DFT results

With r²SCAN on HSE06 geometries, we obtain for the As_Si–C_i pair in 4H-SiC (4H polytype, charge 0, spin 1/2, on the hexagonal site of Si, about Cs symmetry, nucleus: C with 1 C at 1.40 Å and 3 Si at 1.83 to 1.88 Å, 1.4 Å from the atom with the most spin) (remark: in a test radical the isotropic part was over 25% off the all-electron value) an isotropic ¹³C hyperfine coupling constant of 4.45 MHz and a dipolar part of the ¹³C hyperfine interaction, (A∥ − A_iso)/2 of 12.6 MHz.